r2SCAN meta-GGA run on interface between NbSi2 and ZnTe(001) finished: interface energy = 1.37 J/m²
r²SCAN+rVV10 run on RbY(SeO3)2 (Pnma) finished: bulk modulus = 28 GPa
r2SCAN meta-GGA run on ZrHf2C3 (P-3m1) finished: shear modulus = 187 GPa, Young's modulus = 445 GPa
r²SCAN+rVV10 run on GeS(100) covered by bcc W(100) finished: shortest distance across = 2.42 Å, interface dipole = 0.562 eV
r2SCAN meta-GGA run on (1 1 1) Ga3Fe surface (P42/mnm), spin polarisation off finished: work function = 4.3 eV
r²SCAN+rVV10 run on PbS(100) covered by SrS(100), fit 2 finished: work of separation = 0.439 J/m², shortest distance across = 3.01 Å, interface dipole = -0.579 eV
r²SCAN+rVV10 run on AgGaTe2(110) covered by AlB2(10-12) (remark: this method failed a lab check: work of separation) finished: work of separation = 1.10 J/m²
r²SCAN+rVV10 run on BaGeF6(11-20) covered by PtS2(0001) finished: work of separation = 0.219 J/m², shortest distance across = 2.90 Å, interface dipole = -0.0380 eV
HSE06 + spin-orbit coupling run on Ge/Si0.34375Ge0.59375Sn0.0625 interface grown on Ge(110) finished: electron barrier from the first layer into the second = -0.00798 eV, hole barrier from the first layer into the second = 0.178 eV, calculated first layer's gap = 0.716 eV, calculated second layer's gap = 0.886 eV
r²SCAN+rVV10 run on AgAlSe2(103) covered by WB2(0001) finished: shortest distance across = 2.54 Å, interface dipole = -0.591 eV
r²SCAN+rVV10 with HSE06 band edges run on TiN(100) on top of YTaO4(010) (remark: this method failed a lab check: a barrier's change between two metals on one substrate) finished: electron barrier = 0.387 eV, hole barrier = 5.25 eV
r2SCAN meta-GGA run on V5Se4 (C2/m) finished: volume = 18 Å³ per atom
HSE06 hybrid DFT run on ZnBe3Te4 (P-43m) finished: calculated least direct gap = 2.71 eV
r²SCAN+rVV10 run on La2SiO5(100) covered by ScAlN2(110) [wurtzite (10-10)] finished: work of separation = 1.43 J/m², shortest distance across = 1.87 Å, interface dipole = 0.704 eV
r²SCAN+rVV10 with HSE06 band edges run on Au(100) on top of PdS(001) (remark: this method failed a lab check: a barrier's change between two metals on one substrate) finished: electron barrier = -0.0555 eV, hole barrier = 0.937 eV
r²SCAN+rVV10 with HSE06 band edges run on BaTe3(100) grown on TiO2(101) [P42/mnm] finished: valence offset (film less substrate) = 2.28 eV, conduction offset (film less substrate) = 0.284 eV
r²SCAN+rVV10 run on P-3m1 CaCd2Sb2(10-11) on Fm-3m MgO(100) finished: work of separation = 0.413 J/m², shortest distance across = 2.40 Å, interface dipole = 0.639 eV
r²SCAN+rVV10 with HSE06 band edges run on WSi2(001) on top of LaInO3(100) (remark: this method failed a lab check: a barrier's change between two metals on one substrate) finished: electron barrier = 0.861 eV, hole barrier = 3.49 eV
r²SCAN+rVV10 run on Fm-3m ZrC(100) on P-3m1 BaMg2Sb2(0001), fit 2 finished: shortest distance across = 2.12 Å, interface dipole = 0.966 eV
r²SCAN+rVV10 with HSE06 band edges run on PtSeTe on Mo0.5W0.5S2 finished: electron barrier from the lower sheet into the upper = 0.230 eV
a dielectric-dependent hybrid + spin-orbit coupling run on β-Al1.25In0.5Ga0.25O3/β-In0.25Ga1.75O3 interface grown on β-Ga2O3(−201) (remark: this method failed a lab check: barrier for holes) finished: hole barrier from the first layer into the second = -0.0475 eV
r²SCAN+rVV10 run on vertical WSeS/ZrSSe heterostructure of monolayers finished: binding energy = 15.6 meV/Å², spacing = 3.36 Å, interface dipole = -0.0533 eV
r²SCAN+rVV10 with HSE06 band edges run on YPtSb(110) grown on RbBr(100) finished: valence offset (film less substrate) = 4.78 eV, conduction offset (film less substrate) = 0.0598 eV
r²SCAN+rVV10 run on hexagonal CdS(10-10) covered by Rh(111) finished: shortest distance across = 2.32 Å, interface dipole = 0.327 eV
r²SCAN+rVV10 run on SrCaSn(100) covered by δ-NbN(100) (remark: this method failed a lab check: work of separation) finished: work of separation = 0.880 J/m²
r²SCAN+rVV10 run on Au(100) covered by Nb5N6(10-10), fit 4 finished: work of separation = 2.79 J/m², shortest distance across = 2.67 Å, contact potential = -1.51 eV
r²SCAN+rVV10 run on vertical CaFI/SiH heterostructure of monolayers finished: binding energy = 7.10 meV/Å², spacing = 2.91 Å, interface dipole = -0.0271 eV
r2SCAN meta-GGA run on 4H-SiC/a-Ta0.6La0.4O2.1 interface (remark: a learned potential made the glass) finished: insulator density = 6.97 g/cm³, insulator's optical permittivity = 3.98
r²SCAN+rVV10 run on (0001) InCu6Ge surface (P-6m2) finished: surface energy = 1.4 J/m²
r²SCAN+rVV10 with HSE06 band edges run on Ca2Ge(100) grown on AlSb(111)A, fit 3 finished: valence offset (film less substrate) = 0.203 eV, conduction offset (film less substrate) = -0.656 eV
r²SCAN+rVV10 run on Mg2V2O7(001) covered by tetragonal GeO2(100) finished: work of separation = 1.00 J/m², shortest distance across = 1.82 Å, interface dipole = 1.34 eV
r²SCAN with HSE06 band edges run on interface between Na and AlGaSb2(001) (remark: this method failed a lab check: a barrier's change between two contacts on one III–V crystal; this method failed a lab check: a barrier's change between two nitrides or other such compounds on Si or Ge) finished: electron barrier = 0.720 eV, hole barrier = 0.128 eV